Calculated properties

1. HfCoSi (R-3m): SevenNet-l3i5 (machine-learned potential) stiffness matrix element C44 45.91 GPa, Voigt-Reuss-Hill Poisson ratio ν$_{VRH}$ 0.388, v$_{L}$ (polycrystal) 4.626 km s⁻¹, isotropic aggregate V$_{S}$ 1.980 km s⁻¹, Debye temperature from elastic constants 262.6 K
2. Ni$_{3}$AgIn$_{5}$ intermetallic (I$\bar{4}$m2): r²SCAN electronic density of states near the Fermi level (within about 0.2 eV) 0.485 states/eV per atom
3. C$_{10}$H$_{8}$Cl$_{2}$F$_{2}$N$_{2}$Pt (P$\bar{1}$), under 1 GPa pressure: rVV10 (remark: without LO-TO splitting) maximum zone-center phonon frequency (no LO-TO splitting) 3167 1/cm
4. nickel sulfide NiS$_{2}$ (P$\bar{3}$m1): rev-vdW-DF2 K$_{0}$ 68 GPa; vs experimental value: NiS2 (vaesite, Pa-3): bulk modulus 109 GPa (isothermal, linear P-V fit to 4 GPa, static compression)